First-principles data

PBE gives a film with its surfaces parallel to the (11-20) planes of Ga2AlP2Sb (ca. 8 Å thick, in the ordered crystal's own setting, outermost Sb sites occupied by As) an IP of 5.02 eV.

PBE+D3(BJ) predicts that the rock-salt rubidium hydride (110) surface (film thickness 10.5 Å) has an IP of 3.15 eV.